Simulation summary

AgMgSr2 [No. 160]; HSE06 hybrid DFT; minimum optical phonon frequency ω_min at the Γ point (imaginary modes negative): 68.38 cm-1
CdCuInS3 [No. 8]; SevenNet-l3i5 (machine-learned potential); ΔH_f: -0.53 eV/atom